{"formula": "Si2H5⁻ formation by electron attachment to gas-phase Si2H6 with loss of a neutral hydrogen atom", "xc": "B2GP-PLYP-D3(BJ)//ωB97X-D3(BJ)", "remark": "not checked against measurements", "reaction threshold energy from thermochemistry at 0 K [eV]": 2.01}
{"formula": "a-InGaO (In:Ga = 3:1)", "case": "O atom (bonded to 2 In and 1 Ga; to 3 In and 1 Ga without the defect; 1.94 Å from the defect) at an O vacancy (charge +2; the missing O was bonded to 4 In; nearest metals In at 2.0 Å, In at 2.2 Å, In at 2.3 Å, In at 3.0 Å and Ga at 3.2 Å)", "xc": "HSE06 on r2SCAN geometries", "remark": "such values missed their lab check; a learned potential made the glass", "oxygen-17 quadrupolar coupling C_Q [MHz]": 3.94}
{"formula": "polar orthorhombic (Pca21) HfO2 with Ti on 6.25% of the cation sites", "case": "(111) film at +1% biaxial strain, one quasi-random Hf30Ti2O64 cell, uniform polarization reversal with the polar and spacer layers swapping roles", "xc": "DFT (r2SCAN)", "remark": "the same calculation in r2SCAN+rVV10 missed its lab check; real films switch at far lower fields", "theoretical intrinsic coercivity from the steepest slope of the polarization-reversal path, forward [MV/cm]": 8.5, "intrinsic coercive field from max. dE/dP along the path, backward switching [MV/cm]": 8.5}
{"formula": "non-crystalline InGaZnO4", "case": "interstitial H (charge 0; as H on metal; nearest metals Zn at 1.8 Å, Zn at 2.3 Å, In at 3.2 Å, Ga at 3.2 Å and In at 3.3 Å)", "xc": "LAK on r2SCAN geometries", "remark": "not checked against measurements; a learned potential made the glass; the structure isn't a minimum in HSE06; this form is never the stable one in HSE06", "standard deviation σ of the entire In, Ga and H hyperfine pattern in ESR [mT]": 18.7, "overall ESR hyperfine broadening from In, Ga and H nuclei (standard deviation σ, single dominant nucleus excluded) [mT]": 3.7, "spin PR (fraction of the ~170-atom supercell)": 0.031}
{"formula": "Al3Ti", "sg": "I4/mmm", "case": "free-standing 0.44 nm thick (101) film, D022 structure, 5 atomic layers, both faces Al-terminated and cut 0.87 Å above the next Al layer, 300 K, current along [1-1-1]", "xc": "RPBE on rescaled r2SCAN geometries", "remark": "not checked against measurements; functionals differ widely on its moments", "ballistic conductance per unit width G/W [G₀/nm]": 3.00, "area-normalized ballistic conductance [×10¹⁵ S/m²]": 0.526, "ballistic conductance per area normalized to the bulk value": 1.05, "electrical conductivity normalized to the bulk value for the same constant relaxation time": 0.948, "majority-spin ballistic conductance fraction G_maj/(G_maj + G_min) [%]": 63}
{"formula": "O-site F dopant in amorphous InGaZnO (In/Ga/Zn = 10/1/1)", "case": "at an O site with original In–O bond lengths of 2.11, 2.18, 2.20 and 2.44 Å", "xc": "HISS", "remark": "a learned potential made the glass; not checked against measurements; one site in one model", "reaction energy for filling the oxygen vacancy with ½F2 (charge state 0 → +1, Fermi level at the CBM, negative if favorable) [eV]": -5.08, "reaction energy for filling the oxygen vacancy with ½F2 (charge state +2 → +1, Fermi level at the CBM, negative if favorable) [eV]": -5.02}
{"formula": "surface-fluorinated α-Al2O3(0001), 10.2 F nm⁻²", "case": "reaction Al* + 3 F* + 3 H2(g) → Al vacancy + AlH3(g) + 3 HF(g) at a top Al atom (originally bonded to 3 F and 3 O), reconstructed surface, 1.37 nm² cell", "xc": "r2SCAN+rVV10", "remark": "this method missed its lab check on which materials etch; the starting site has a lower form; the surface has many rebuilt forms, and lower ones may exist", "net reaction energy per atom removed [eV]": 10.07}
{"formula": "4H-carborundum", "case": "Si-on-C antisite (SiC), 4H polytype, charge +1, spin 1/2, on the quasi-cubic site of C, about C1 symmetry, nucleus: Si with 4 C at 1.88 to 1.90 Å, 4.78 Å from the atom with the most spin", "xc": "hybrid DFT (HSE06)", "remark": "rough, as it's sensitive to the k-mesh; the isotropic part lacks core polarization", "isotropic ²⁹Si hyperfine parameter A_iso [MHz]": 10.1, "b(²⁹Si) (A∥ = a + 2b) [MHz]": -3.72}
{"formula": "gas-phase dissociative electron attachment e⁻ + ZnMe(OEt) → ZnMe⁻ + OEt", "xc": "B2GP-PLYP-D3(BJ)//ωB97X-D3(BJ)", "remark": "not checked against measurements; a structure keeps a stray imaginary mode", "reaction threshold energy from thermochemistry at 0 K [eV]": 2.97}
{"formula": "reaction cyclo[CCCCHCH]* → CCHCHCC* on Sc/Si-terminated ScSi(010) (axes c < a < b)", "xc": "rev-vdW-DF2", "remark": "not checked against measurements", "energy change of the surface reaction, each species adsorbed on its own [eV]": 0.82}
{"formula": "supported In_2 cluster on a single layer of WSe2", "case": "lowest-energy flat-lying configuration", "xc": "r2SCAN+rVV10", "shortest intracluster In–In distance [angstrom]": 3.12, "distance to the nearest surface Se atom [angstrom]": 2.89, "net Bader charge of the cluster [e]": 0.40, "cluster net spin magnetic moment from Hirshfeld analysis [μB]": 0.0, "binding energy of the cluster to the surface, relative to the free cluster in the same frozen geometry (positive if bound) [eV]": 1.02}
{"formula": "H_i in a-In2O3", "case": "180-atom cell, configuration 6", "xc": "HISS + transition-state theory with r2SCAN prefactors", "remark": "a learned potential made the glass; the activation energy is too high, to judge by measurements; the highest saddle's energy is only estimated", "E_a(D) of the defect (q = +1, 100–400 °C) [eV]": 1.43, "log10 of the frequency factor D_0 for diffusion in cm²/s, charge +1, 100–400 °C": -0.9}
{"formula": "non-crystalline In–Ga–Zn oxide with [In]:[Ga]:[Zn] = 2:1:1", "case": "Zn atom (neighbours O at 1.91, 1.97, 1.97 and 2.06 Å; H at 1.80 Å; nearest metal Ga at 2.93 Å; 1.8 Å from the defect) at interstitial H (charge 0; as H on metal; nearest metals Zn at 1.8 Å, Zn at 1.9 Å, In at 2.0 Å, Zn at 2.4 Å and Ga at 3.2 Å)", "xc": "LAK on r2SCAN geometries", "remark": "a learned potential made the glass; the isotropic part lacks core polarization; this form is never the stable one in HSE06", "isotropic ⁶⁷Zn hyperfine coupling constant [MHz]": -26.5, "⁶⁷Zn HFC tensor principal value of least magnitude [MHz]": -11.4, "intermediate-magnitude principal value of the ⁶⁷Zn hyperfine tensor [MHz]": -28.7, "principal ⁶⁷Zn hyperfine coupling constant of largest magnitude [MHz]": -39.4}
{"formula": "CH3C(CH2)OH/CoSi2(110) with mixed Co/Si termination", "xc": "r2SCAN+rVV10//rev-vdW-DF2", "remark": "the same calculation in rev-vdW-DF2 missed its lab check", "adsorption energy ΔE_ads (exothermic negative) [eV]": -1.51, "ΔE_f (vs. CH4(g), H2O(g), H2(g)) [eV]": 2.22}
{"formula": "gas-phase dissociative ionization e⁻ + NbEtCl4 → NbEtCl3 + Cl⁺ + 2 e⁻", "xc": "r2SCAN-D4//ωB97X-D3(BJ)", "remark": "not checked against measurements", "reaction threshold energy from thermochemistry at 0 K [eV]": 16.40}
{"formula": "gas-phase dissociation Ta(O)Me2⁺ → TaMe2⁺ + O", "xc": "ωB97M-V//ωB97X-D3(BJ)", "remark": "not checked against measurements", "reaction energy for dissociation at 0 K [eV]": 7.45}